DFT results

- fluorite-type CoSi2 [Fm-3m], wavelength: 633, thickness: 10: DFT-PBEsol least plasma energy over polarisations 6.46 eV, ratio of the second-greatest to the greatest of the three principal plasma energies 1, reflectance at 633 nm 24 %, plasmonic quality −ε1/ε2 at 633 nm 0.00, lightness L* 62, redness a* -2
- YB2C2 [P4/mbm, no. 127]: DFT (r2SCAN) least plasma energy over polarisations 5.20 eV, ratio of the second-greatest to the greatest of the three principal plasma energies 1, share of sunlight that a flat surface absorbs 48 %, transmittance of daylight through a film 10 nm thick 66 %, plasmonic quality −ε1/ε2 at 633 nm 0.01, reflectance at 633 nm 45 %
- rock salt ZrN: DFT (r2SCAN) least plasma energy over polarisations 8.89 eV, ratio of the second-greatest to the greatest of the three principal plasma energies 1, share of sunlight that a flat surface absorbs 10 %, transmittance of daylight through a film 10 nm thick 68 %, plasmonic quality −ε1/ε2 at 633 nm 10.46, reflectance at 633 nm 95 %
- La3Al2O7 [I4/mmm, no. 139]: DFT (r2SCAN) least plasma energy over polarisations 0.50 eV, ratio of the second-greatest to the greatest of the three principal plasma energies 1, share of sunlight that a flat surface absorbs 81 %, transmittance of daylight through a film 10 nm thick 85 %, plasmonic quality −ε1/ε2 at 633 nm 0.00, reflectance at 633 nm 12 %
- NaCd4O5 [Immm, no. 71]: r2SCAN+rVV10 least plasma energy over polarisations 1.22 eV, ratio of the second-greatest to the greatest of the three principal plasma energies 0.99, share of sunlight that a flat surface absorbs 65 %, transmittance of daylight through a film 10 nm thick 91 %, plasmonic quality −ε1/ε2 at 633 nm 0.00, reflectance at 633 nm 4 %
- LiMgPtGe [F-43m], wavelength: 633, thickness: 10: DFT-PBEsol least plasma energy over polarisations 6.27 eV, ratio of the second-greatest to the greatest of the three principal plasma energies 1, width of the clear window above the lowest plasmon 0.00 eV, reflectance at 633 nm 22 %, plasmonic quality −ε1/ε2 at 633 nm 0.00, lightness L* 58
- Mg3Bi2O [Cmcm, no. 63]: r2SCAN+rVV10 least plasma energy over polarisations 1.42 eV, ratio of the second-greatest to the greatest of the three principal plasma energies 0.71, share of sunlight that a flat surface absorbs 43 %, transmittance of daylight through a film 10 nm thick 52 %, plasmonic quality −ε1/ε2 at 633 nm 0.00, reflectance at 633 nm 58 %
- Ta2Ru [I4/mmm], wavelength: 633, thickness: 10: DFT-PBEsol least plasma energy over polarisations 4.96 eV, ratio of the second-greatest to the greatest of the three principal plasma energies 1, reflectance at 633 nm 53 %, plasmonic quality −ε1/ε2 at 633 nm 0.00, lightness L* 80, redness a* -2
- InSb2Te4 [R-3m, no. 166], wavelength: 350, thickness: 10: r2SCAN+rVV10 least plasma energy over polarisations 2.83 eV, ratio of the second-greatest to the greatest of the three principal plasma energies 1, reflectance at 350 nm 74 %, plasmonic quality −ε1/ε2 at 350 nm 1.44, lightness L* 83, redness a* 0.00